Simulation summary

formula, symmetry, case, functional, remark, result
KLiTe, "P4/nmm, #129", "neutral point defect Li_{Te}, biaxial ε∥ = +1.5% on (001), 24 atoms/cell", rSCAN, -, net spin moment of the cell 1 μB; largest spin moment on one atom 0.056 μB
FeAl2O4 spinel, -, "point defect Bi_{Fe}, 1 out of 4", GGA-PBEsol, -, net spin moment of the cell 3.459 μB; largest spin moment on one atom 2.945 μB
CdI2-type MgI2, P-3m1, "Se substituting for I, 1 in 18", r2SCAN+D3(BJ), -, net spin moment of the cell 0.999 μB; largest spin moment on one atom 0.451 μB
SnSbPS6, "R3, #146", "point defect Ga_{Sn}, 1 out of 4", DFT-LDA, doubtful, net spin moment of the cell 0.043 μB; largest spin moment on one atom 0.002 μB
ferroelectric LiNbO3, R3c, "Hf substituting for Nb, 1 in 8", GGA-PBEsol, doubtful, net spin moment of the cell 0.999 μB
paraelectric SbSI, Pnma, "neutral Sb-on-S antisite, 24-atom cell", vdW-DF-cx, -, net spin moment of the cell 0.998 μB; largest spin moment on one atom 0.256 μB
Mn2Co21B6, "Fm-3m, #225", "neutral point defect Mn_{i}, 29-atom host supercell", GGA-PBEsol, doubtful, net spin moment of the cell 29.36 μB
ordered Al0.5Ga0.5N, "P-4m2, #115", "neutral point defect V_{Al}, 32-atom host supercell", GGA-PBE, "doubtful: the cell, or its vacuum, may be too small for this result", net spin moment of the cell 1 μB; largest spin moment on one atom 0.317 μB
NiPS3, "C2/m, #12", "neutral point defect V_{S} (site 1 of 2), 30-atom host supercell", DFT-LDA, -, net spin moment of the cell 0.014 μB; largest spin moment on one atom 0.826 μB
Na2MgC2O6, "R-3, #148", "point defect Hg_{Na}, 1 out of 8", r2SCAN+D3(BJ), -, net spin moment of the cell 1 μB; largest spin moment on one atom 0.421 μB
WMo3S6Se2, P3m1, "Sb substituting for Se (next to 3 W), 1 in 6", PBE+D3(BJ), "doubtful: the moment doesn't fit the electron count, so bands are partly filled on this k-mesh", net spin moment of the cell 0.625 μB; largest spin moment on one atom 0.093 μB
rhombohedral Ca3SiO5, "R3m, #160", "point defect Cu_{Ca} (site 3 of 3), 1 out of 9", AM05, -, net spin moment of the cell 1 μB; largest spin moment on one atom 0.485 μB
Al2TaNbN4O2, "P1, #1", "point defect Si_{N} (site 3 of 4), 1 out of 12", GGA-PBEsol, -, net spin moment of the cell 1 μB; largest spin moment on one atom 0.193 μB
ordered Ga0.75Al0.25N, "P-43m, #215", "neutral point defect V_{Ga}, 32-atom host supercell", r2SCAN+D4, -, net spin moment of the cell 3 μB; largest spin moment on one atom 0.473 μB
YScInN3, Imm2, "Ba substituting for Y, 1 in 5", DFT-LDA, "doubtful: the moment doesn't fit the electron count, so bands are partly filled on this k-mesh", net spin moment of the cell 0.787 μB; largest spin moment on one atom 0.083 μB
ordered Ge1.5Si1.5N4, "R-3m, #166", "neutral point defect V_{Ge} (4-fold site), 28-atom host supercell", GGA-PBE, doubtful, net spin moment of the cell 0.112 μB; largest spin moment on one atom 0.035 μB
HfS2, -, "point defect Sb_{S} in a sheet, with 12.5% antimony", GGA-PBE, doubtful, net spin moment of the cell 0.119 μB; largest spin moment on one atom 0.030 μB
ordered Hf0.75Zr0.25Se2, "P-3m1, #164", "neutral point defect V_{Hf} (site 2 of 2), 36-atom host supercell", DFT-LDA, doubtful, net spin moment of the cell 0.000 μB; largest spin moment on one atom 0.000 μB
BiSbSeTe2, Cm, "neutral Sb vacancy (site 1 of 2), 30-atom cell", DFT-LDA, "doubtful: the moment doesn't fit the electron count, so bands are partly filled on this k-mesh", net spin moment of the cell 0.557 μB; largest spin moment on one atom 0.039 μB
ScInAlN3, "P3m1, #156", "neutral point defect V_{Sc}, 24-atom host supercell", B3LYP, doubtful, net spin moment of the cell 0.222 μB; largest spin moment on one atom 0.209 μB
K2SnGeSb2, "P3m1, #156", "point defect In_{Sn} (site 1 of 2), 1 out of 8", DFT-LDA, doubtful, net spin moment of the cell 0.000 μB; largest spin moment on one atom 0.000 μB
ordered Ge0.375Si0.625, "P3m1, #156", "neutral point defect V_{Ge} (site 1 of 3), 32-atom host supercell", GGA-PBEsol, doubtful, net spin moment of the cell 0.102 μB; largest spin moment on one atom 0.023 μB
BaPbSn2F8, -, "neutral point defect V_{F} (site 3 of 4) in a sheet, 24-atom host supercell", GGA-PBE, -, net spin moment of the cell 1 μB; largest spin moment on one atom 0.085 μB
rock-salt ZnO, Fm-3m, "H substituting for O, 25% H", GGA-PBEsol, doubtful, net spin moment of the cell 0.150 μB; largest spin moment on one atom 0.019 μB
corundum-type In2O3, -, "point defect Cd_{In}, with 25% cadmium", GGA-PBEsol, -, net spin moment of the cell 1 μB; largest spin moment on one atom 0.167 μB
ordered W0.25Mo0.75Se2, "Pmm2, #25", "neutral point defect Se_{Mo} (site 2 of 3), 24-atom host supercell", PBE+D3(BJ), "doubtful: the moment doesn't fit the electron count, so bands are partly filled on this k-mesh", net spin moment of the cell 0.607 μB; largest spin moment on one atom 0.204 μB
Mg6ZnO7, "R-3m, #166", "point defect N_{O} (site 3 of 4), with 14.3% nitrogen", GGA-PBEsol, "doubtful: the moment doesn't fit the electron count, so bands are partly filled on this k-mesh", net spin moment of the cell 0.802 μB; largest spin moment on one atom 0.662 μB
Janus SnSSe, "P3m1, #156", "point defect P_{Se}, +0.75% equibiaxial strain parallel to (0001), P doping level 16.7%", DFT-LDA, doubtful, net spin moment of the cell 0.000 μB; largest spin moment on one atom 0.000 μB
ordered SnS1.5Se0.5, "Imm2, #44", "point defect P_{S} (site 3 of 3), 1 out of 12", GGA-PBE, -, net spin moment of the cell 0.998 μB; largest spin moment on one atom 0.283 μB
HfZrTi2Se8, Pmm2, "Nb substituting for Ti (site 1 of 2), 1 in 4", r²SCAN, doubtful, net spin moment of the cell 0.111 μB; largest spin moment on one atom 0.037 μB
W3MoSe4Te4, "P3m1, #156", "neutral point defect V_{W} (next to 6 Se), 36-atom host supercell", rev-vdW-DF2, "doubtful: the moment doesn't fit the electron count, so bands are partly filled on this k-mesh", net spin moment of the cell 0.878 μB; largest spin moment on one atom 0.090 μB
K2Sb2Al2O7, "P-3m1, #164", "point defect Sn_{Sb}, 1 out of 4", r2SCANh, -, net spin moment of the cell 1 μB; largest spin moment on one atom 0.376 μB